First-principles data

SrLu2NiO5 (Pnma) by r2SCAN meta-GGA → density 8.44 g/cm³, cohesive energy 6.30 eV/atom
Pb2Y3SbTe8 (C2/m) by r²SCAN, of the electrons alone, at long wavelengths → birefringence 0.247, refractive index 3.285
YHF2 (Fm-3m) by r2SCAN meta-GGA → net moment 0.0 μB/atom
La6Ir2O (P21/c) by r2SCAN meta-GGA → shear modulus 20 GPa, Young's modulus 52 GPa
Bi2Nb8O7 (I4/mmm) by Meep, on r²SCAN → contrast of the mask's dense lines 95.2 %, mask's difference in best focus between two pitches 7.7 nm
ZnThF6 (R-3m) by G₀W₀@r²SCAN → calculated excess of the least direct gap over the band gap by G0W0, before the exciton 0.08 eV
CaCo2Ni2 (I4/mmm), (110) surface by r2SCAN meta-GGA → surface energy 1.4 J/m2
Sr4MgPd (F-43m) by r2SCAN meta-GGA → volume 38 Å³/atom
Ge3AsO8 (Immm) by r2SCAN meta-GGA → spin polarisation of the current, negative for the minority spin 0.00 %, lowest plasma frequency of any direction 1.51 eV, highest plasma frequency of any direction 3.64 eV, resistivity times mean free path 30.8 10⁻¹⁶ Ω m², resistivity times mean free path, along the best axis 16.7 10⁻¹⁶ Ω m², resistivity times mean free path, along the worst axis 74.6 10⁻¹⁶ Ω m²
NiIrSi (Pnma), (2 1 0) slab, spin-unpolarized by r2SCAN meta-GGA → work function 5.1 eV
Li2B (Immm) by r2SCAN meta-GGA → calculated band gap 0.0 eV
Ga6Se5S4 (Pmmn) by HSE06+D3 → energy of formation -0.7 eV/atom
Hf3Cu4Si2 (P-62m), (11-21) slab by r2SCAN meta-GGA → surface energy 2.1 J/m2
Rh3Bi2 (R-3m), (10-11) slab by r2SCAN meta-GGA → work function 4.1 eV
Cs2ZrBi2 (Ibam) by r2SCAN meta-GGA → calculated least direct gap 0.54 eV
Nb4VC5 (I4/m) by r2SCAN meta-GGA → density 7.35 g/cm³, energy above competing phases 52 meV/atom, cohesive energy 7.43 eV/atom, states at Fermi level 0.38 per eV per atom